Calculated properties

Compound & Symmetry & System & Method & Remark & Result \\
\hline
pristine platinum (111) surface & - & one impact of a neutral 6.8 eV Xe atom, incident at 45° from the normal, on a line that passes 1.53 Å from Pt at the top and 1.54 Å from Pt at the top, slab at 0 K, at the moment of the greatest force on the projectile & r²SCAN molecular dynamics & one trajectory, not a mean & force on the projectile 9.5 eV/Å; distance from the projectile to the nearest Pt atom 2.21 Å; depth of the projectile (below the host's highest atom, negative above it) -1.95 Å; kinetic energy of the projectile 3.87 eV \\
amorphous Al2O3 with 7.2 OH per 100 Å² of surface & - & reaction [C5H7O2]* + Mo(NMe2)4 → NMe2* + [C5H7O2]Mo(NMe2)3* (Mo(NMe2)4 = tetrakis(dimethylamido)molybdenum) at a full inhibitor layer of acetylacetone (enol) (bound by Hacac + OH* → C5H7O2* + H2O; 3.6 per nm²), 1.11 nm² cell, gas at 10 Pa & transition-state theory on rev-vdW-DF2//r²SCAN+rVV10 & not checked against measurements; a higher saddle may lie on the way; from a constrained structure, not a true saddle; one patch of a glass that a learned potential made; the slab has a lower form; with estimated vibrations & log10 of the rate constant of the reaction from the adsorbed state in s⁻¹ (250 °C) -11.5 \\
AlNi & Pm-3m & under a constant hydrostatic pressure of 4 GPa, in tension along [100], other stresses relaxed, stress and strain counted from the hydrostatic state & r2SCAN meta-GGA & - & true tensile stress (at 30% tensile strain) 21.2 GPa; true tensile stress (at 32.5% tensile strain) 24.9 GPa; true tensile stress (at 35% tensile strain) 28.7 GPa; true tensile stress (at 37.5% tensile strain) 32.3 GPa \\
gaseous GeH2I2 & - & - & PBE0-D3(BJ) & - & Ge-H distance (centre to ligand) 1.522 Å; Ge-I distance (centre to ligand) 2.504 Å; intrinsic atomic orbital charge on the central Ge 0.41 e; Bader charge on the central Ge 1.26 e \\
reaction Al(CH3CH(CH2)CH3)(Cp)* → Al(Cp)* + CH3CH(CH2)CH3* on Al-terminated θ-CuAl2(001) & - & - & rev-vdW-DF2 & this method missed its lab check; a bond is so stretched that an adsorbate may be little more than its pieces; the path may not begin at the reactant's pose & activation barrier from the adsorbed reactant 0.41 eV \\
gas-phase reaction Ta(CH3)3Cl2 → Ta(CH3)3Cl + Cl & - & - & ωB97M(2)//PBE0-D3(BJ) & not checked against measurements & reaction enthalpy at 298 K 427.5 kJ/mol \\
the gas-phase reaction In(SH)3 → In(SH)2 + SH & - & - & ωB97M(2)//PBE0-D3(BJ) & not checked against measurements & bond dissociation enthalpy at 298 K 304.5 kJ/mol \\
oxygen vacancy in amorphous In–Ga–Zn–O (In:Ga:Zn = 1:1:2) & - & 162-atom sample no. 3, Fermi level at the conduction band minimum, against ½O2 & HISS & a learned potential made the glass; not checked against measurements & formation energy at the most stable site (charge +2) 2.80 eV; formation energy at the most stable site (charge 0) 2.84 eV \\
the gas-phase dissociative electron attachment e⁻ + MoF4Cl2 → MoF4Cl + Cl⁻ & - & - & PBE0-D3(BJ)//ωB97X-D3(BJ) & not checked against measurements & thermochemical threshold energy at 0 K -1.72 eV \\
B at the coincidence-site interface formed by joining Cu(111) to Ru(0001) & - & one solute atom per 0.72 nm², matched at 13:12 surface cells, rotated by 16.1°, Ru strained by -2.7% and -2.7% & DFT (PBEsol) & the same calculation in r2SCAN missed its lab check; an idealized interface, with no sites tried inside the Ru; the conductor would break within itself first & Rice-Wang change in the work of separation per solute atom (negative if embrittling) (solute on the Ru fracture surface) 0.22 eV \\
acid dissociation [Cu(NH3)(H2O)2]⁺(aq) ⇌ [Cu(NH3)(OH)](aq) + H2O + H⁺(aq) & - & - & r²SCAN-D4/SMD//B3LYP-D4 with no outer waters and a literature proton hydration energy & the same calculation in ωB97M-V/SMD missed its lab check; the method's mean absolute error on like measurements is 4.0 log units & pKa at 25 °C 6.5 \\
cubic Laves phase Be2Cu & - & r2SCAN structure & r²SCAN + Boltzmann transport with a constant mean free path & this method missed its lab check; the mean Hall coefficient's sign depends on the scattering that is assumed; the bands' parts of the mean Hall coefficient nearly cancel, so unequal scattering could change even its sign & ordinary weak-field Hall coefficient at 295 K (negative if electron-like) 0.471 ×10⁻¹⁰ m³/C \\
substitutional chlorine impurity (Cl_O) in an amorphous oxide of In and Zn in the atomic ratio 1:2 & - & - & HSE06 hybrid DFT & a learned potential made the glass; not checked against measurements; the sites that gave a value needn't be typical & standard deviation over sites of the reaction energy of filling the O vacancy (from ½Cl2, charge 0 when empty and +1 when filled, Fermi level at the conduction band minimum) 0.45 eV; standard deviation over sites of the reaction energy of filling the O vacancy (from ½Cl2, charge +2 when empty and +1 when filled, Fermi level at the conduction band minimum) 0.63 eV \\
a-In-Ga-O (cation ratio In:Ga = 1:2) & - & Ga atom (neighbours O at 1.86, 1.86 and 1.88 Å; nearest metal Ga at 2.76 Å; 1.92 Å from the defect) with the most spin in its sphere at an O vacancy (charge +1; the missing O was bonded to 4 Ga; nearest metals Ga at 1.9 Å, Ga at 2.3 Å, Ga at 2.3 Å, Ga at 2.4 Å and Ga at 3.2 Å) & HSE06 on r²SCAN geometries & a learned potential made the glass; this form is never the stable one in HSE06 & net s spin on the atom (in its PAW sphere) 0.109 electrons; net p spin on the atom (in its PAW sphere) 0.125 electrons; net d spin on the atom (in its PAW sphere) 0.011 electrons \\
the reaction Ir(C2H5)F5* → Ir(C2H4)F5* + H* on Ir(111) & - & - & harmonic transition-state theory on optB88-vdW//rev-vdW-DF2 & the same calculation in rev-vdW-DF2 missed its lab check on barriers; further bonds break past the saddle & log10 of the forward rate constant in s⁻¹ (200 °C) 2.9; log10 of the forward rate constant in s⁻¹ (300 °C) 4.5; log10 of the forward rate constant in s⁻¹ (400 °C) 5.7; log10 of the backward rate constant in s⁻¹ (300 °C, per site at unit coverages) 1.6 \\
CH-precovered Ru(0001) (9.8 CH per nm²) with adsorbed CH2CH & - & 1.02 nm² cell & rev-vdW-DF2 & this method missed its lab check on clean surfaces & formation energy (against CH4(g) and H2(g)) 1.49 eV; change in adsorption energy from the clean surface (positive if weaker) 0.27 eV \\